Computed values

We ran r²SCAN on Ta₂MoN₅ [No. 2] and found that its magnetic moment is 0.00 μ_B/atom.

We ran r²SCAN+rVV10 on Mn₃As [No. 63] and found that its magnetic moment is 0.00 μ_B/atom.